{"formula": "half-Heusler MgPdSb", "xc": "r2SCAN", "volume [Å³ per atom]": 21}
{"formula": "Ag2ZnSiSe4", "sg": "Pc", "case": "(011) surface", "xc": "r²SCAN+rVV10", "surface energy [J/m²]": 0.4}
{"formula": "vanadium aluminum carbide MAX phase", "sg": "P63/mmc", "case": "(0001) facet", "xc": "the study of adsorption in HSE06 (starting from r²SCAN's structures)", "adsorption energy of H by HSE06 [eV]": -1.22}
{"formula": "Nb2CSe2", "sg": "P-3m1", "case": "(0001) surface", "xc": "vdW-DF-cx", "work function [eV]": 5.2}